Simulation summary

According to mTASK, Al incorporated on the Sn sublattice (next to 3 Se and 3 Te) in Sn2Pb5Se2Te5 (Cm) (1 of 6 replaced) has a computed largest Eg near the Fermi energy of 1.125 eV and a computed E_LUMO − E_HOMO of 0.000 eV.
According to r²SCAN, Co2YLa (Amm2) has a D(E) averaged from about 0.2 eV below to about 0.2 eV above EF of 0.867 states/eV per atom and an average Fermi velocity of 1.920 10⁵ m/s.